* Lu5Ge3 (P63/mcm): DFT-r2SCAN electrons per atom (filled shells, Ge 4p) 3.2, band centre from the Fermi level (filled shells, Ge 4p) -2.54 eV